Computed values

compound  symmetry  case  theory  result
HoNiSi2  Cmcm  (110) facet, spin-unpolarized  DFT (r2SCAN)  electron work function 3.35 eV
Pb8Ge7VF48  P-1  -  DFT (r2SCAN)  formation energy from the elements -2.71 eV atom⁻¹
Mg2CoIr5B2  P4/mbm  -  DFT (r2SCAN)  total magnetic moment per atom 0.00 μB per atom
MnCrF5  C2/c  -  r²SCAN+U  formation energy from the elements -2.99 eV atom⁻¹
layered perovskite BaLa2In2O7  -  -  hybrid DFT (HSE06)  calculated minimum direct band gap 4.09 eV; calculated band-gap energy (incl. SOC) 4.08 eV
Fe5B6  Cmmm  -  DFT (r2SCAN)  maximum local magnetic moment 1.90 μB; magnetization 1.22 T; magnitude of the spin polarisation P at the Fermi energy 45 %; energetic preference for ferromagnetism over the lowest-lying alternative ordering 7 meV per magnetic atom
NaCuZr2F11  P-1  -  r²SCAN+U  bulk elastic modulus 39 GPa
YHf2N3  P63/mmc  -  DFT (r2SCAN)  density 10.70 g/cc; energy relative to competing phases 121 meV/atom; cohesive energy E_c 7.04 eV atom⁻¹; DOS at E_F 0.24 per eV per atom
BaTi6O13 (barium hexatitanate)  P-1  point defect Cl_O  the study of a defect in HSE06 (with r²SCAN's lattice and size correction)  donor level below the CBM (HSE06) 0.67 eV; deepest defect level from the nearest band edge (HSE06) 0.67 eV
Bi2Ge2S5  P-3m1  -  hybrid DFT (HSE06)  calculated minimum direct band gap 1.03 eV
Lu2Ni2Al  Immm  (011) facet, spin-unpolarized  DFT (LDA)  electron work function 3.45 eV
Cu2HgSnTe2Se2  C2  (11-1) facet  r²SCAN+rVV10  surface energy per unit area 0.48 J/m2
NiIrP  Pnma  -  DFT (r2SCAN)  formation energy from the elements -0.43 eV atom⁻¹
Ga7Al24CrN32  Cm  (110) facet  DFT (r2SCAN)  surface energy per unit area 2.24 J/m2
GaSe2  P-1  -  HSE06+D3  calculated band gap 1.32 eV
Ba6Sn2O  P21/c  -  hybrid DFT (HSE06)  calculated band gap 0.00 eV
Sr6GaN5  P63/mcm  -  hybrid DFT (HSE06)  total magnetic moment per atom 0.00 μB per atom
AgNb2Se4  P3m1  -  DFT (r2SCAN)  modulus of elasticity in shear 23 GPa; tensile modulus 58 GPa
S4N2  P42nm  -  evGW0  calculated band gap 3.26 eV
YZr2N3  P-3m1  (01-11) facet  r²SCAN+rVV10  electron work function 2.56 eV
NiPdSi2  P21/m  dilute Ag solute  DFT (r2SCAN)  dissolution energy of silver 1.08 eV; enthalpy of solution of Ag at saturation 1.08 eV; Ag impurity relaxation volume Ω_rel 4.2 Å³
NbPdB  Cmcm  (010) facet  DFT (r2SCAN)  adsorption energy of CO calculated with the r²SCAN functional -1.38 eV
GaVO4 (gallium vanadate)  I-4  point defect Zr_Ga  the study of a defect in HSE06 (with r²SCAN's lattice and size correction)  donor level below the CBM (HSE06) 1.31 eV; HSE06 acceptor ionisation energy of the defect, measured from the top of the valence band 4.34 eV; deepest defect level from the nearest band edge (HSE06) 1.31 eV
Sc3Mg4Al  P4mm  -  DFT (r2SCAN)  formation energy from the elements -0.15 eV atom⁻¹